Q: What does DFT-PBEsol give for Ag2ScY3 (101) [P4/mmm] (13.6 Å film)?
A: The density of states N(E) averaged over approximately EF ± 0.2 eV is 1.271 states/eV per atom.

Q: What does DFT (r2SCAN) give for SnIrY (001) [Pnma] (4.0 Å film)?
A: The density of states N(E) averaged over approximately EF ± 0.2 eV is 0.314 states/eV per atom.

Q: What does DFT (LDA) give for the (111) surface of SrTl3 [Pm-3m] (16.9 Å film) (remark: doubtful: the cells may differ in a second way, such as a distortion that only some of them made, so their differences needn't come from the stated change)?
A: The density of states N(E) averaged over approximately EF ± 0.2 eV is 0.665 states/eV per atom.

Task: estimate the DFT (r2SCAN) result for TiZrSi4 (100) [Pmma] (5.4 Å film) (remark: doubtful).
Answer: density of states N(E) averaged over approximately EF ± 0.2 eV 0.528 states/eV per atom

Q: What does DFT-PBEsol give for Ti3Co [Imm2]?
A: The density of states N(E) averaged over approximately EF ± 0.2 eV is 1.157 states/eV per atom, the avg. Fermi velocity vF is 1.780 10⁵ m/s, the VRH shear modulus G is 33.06 GPa, the Hill Young's modulus EH is 91.47 GPa, the Poisson's ratio from the Hill-averaged bulk and shear moduli is 0.383 and the polycrystalline longitudinal sound velocity is 5.554 km s⁻¹.

Q: What does r2SCAN+SOC give for the (110) surface of La5SnTe4 [I4/m] (14.4 Å film)?
A: The density of states N(E) averaged over approximately EF ± 0.2 eV is 0.567 states/eV per atom.

Q: What does DFT-PBEsol give for Ni2ZrSi (10-10) [P6_3/mmc] (10.2 Å film)?
A: The density of states N(E) averaged over approximately EF ± 0.2 eV is 0.782 states/eV per atom.

Task: estimate the HISS result for a (110) surface slab of AgIr2Mg3 (about 11 Å thick (on the ordered crystal's own axes), with Au for the outermost Ag).
Answer: density of states N(E) averaged over approximately EF ± 0.2 eV 0.236 states/eV per atom

Q: What does WC give for Cu5Mg (110) [C2/m] (10.0 Å film)?
A: The density of states N(E) averaged over approximately EF ± 0.2 eV is 0.336 states/eV per atom.

Q: What does DFT (r2SCAN) give for a (110) film of YbIr (about 12 Å thick, with Ag for the outermost Ir)?
A: The density of states N(E) averaged over approximately EF ± 0.2 eV is 5.856 states/eV per atom.

Task: estimate the DFT (LDA) result for Au5Pd4 (100) [I4/mmm] (8.5 Å film).
Answer: density of states N(E) averaged over approximately EF ± 0.2 eV 0.952 states/eV per atom

Task: estimate the DFT-PBEsol result for SnSc2N (11-20) [R-3m] (6.5 Å film).
Answer: density of states N(E) averaged over approximately EF ± 0.2 eV 0.686 states/eV per atom

Task: estimate the DFT (r2SCAN) result for RuSr3C4 (010) [C2/m] (5.6 Å film).
Answer: density of states N(E) averaged over approximately EF ± 0.2 eV 0.457 states/eV per atom

Q: What does DFT-PBEsol give for AlAg2La8 (110) [C2/m] (4.9 Å film)?
A: The density of states N(E) averaged over approximately EF ± 0.2 eV is 1.709 states/eV per atom.

Task: estimate the vdW-DF2 result for tetragonal Ni3Ta.
Answer: density of states N(E) averaged over approximately EF ± 0.2 eV 0.361 states/eV per atom and avg. Fermi velocity vF 4.561 10⁵ m/s

Task: estimate the DFT-PBEsol result for a (11-20) surface slab of Ni2TiHf (about 8 Å thick (on the ordered crystal's own axes), with Pt for the outermost Ni).
Answer: density of states N(E) averaged over approximately EF ± 0.2 eV 0.922 states/eV per atom